Computed values

KCuF$_{5}$ in Immm by DFT-r2SCAN -> electron mass (along a) 0.28 m_e, electron mass (along c) 21 m_e, electron mass (along b) 37 m_e
Cs$_{3}$Tl$_{3}$GeBr$_{8}$ in R$\bar{3}$m by r2SCAN+rVV10 -> electron mass (in the ab plane) 0.75 m_e, electron mass (along c) 0.49 m_e
Ga$_{3}$SiCN$_{3}$ in Pm by DFT-r2SCAN -> electron mass (at 23° from the normal to the bc plane) 0.23 m_e, electron mass (along b) 0.28 m_e, electron mass (at 23° from c) 0.28 m_e
aluminum monotelluride in P$\bar{3}$m1 by r2SCAN+rVV10 -> electron mass (in the ab plane) 0.53 m_e, electron mass (along c) 0.28 m_e
CaUTaO$_{6}$ in P$\bar{3}$1c by r2SCAN+U -> electron mass (in the ab plane) 4.9 m_e, electron mass (along c) 15 m_e
KNaSO$_{4}$ in P3m1 by DFT-r2SCAN -> electron mass (in the ab plane) 0.58 m_e, electron mass (along c) 0.53 m_e
Fr$_{5}$AgPoO$_{2}$ in P4/mmm by r2SCAN+rVV10 -> electron mass (in the ab plane) 0.43 m_e, electron mass (along c) 0.31 m_e
perovskite strontium niobium oxynitride by DFT-r2SCAN -> electron mass (in the ab plane) 0.40 m_e, electron mass (along c) 0.90 m_e
PdPaI$_{6}$ in C2/m by r2SCAN+rVV10 -> electron mass (along c) 0.27 m_e, electron mass (along b) 10 m_e
HgB$_{4}$O$_{6}$F$_{2}$ in P$\bar{1}$ by DFT-r2SCAN -> electron mass (at 17° from b) 0.67 m_e, electron mass (at 7° from [10−1]) 1.3 m_e, electron mass (at 27° from the normal to the bc plane) 1.8 m_e
C$_{13}$H$_{11}$Br$_{2}$NO$_{3}$S$_{2}$ in P$\bar{1}$ by r2SCAN+rVV10 -> electron mass (at 5° from b) 3.9 m_e, electron mass (at 12° from [10−1]) 24 m_e, electron mass (at 16° from [101]) 41 m_e
Tl$_{2}$Ta$_{2}$(HP$_{5}$O$_{16}$)(PO$_{4}$)$_{2}$ in P2$_{1}$/m by DFT-r2SCAN -> electron mass (along a) 0.80 m_e, electron mass (along b) 49 m_e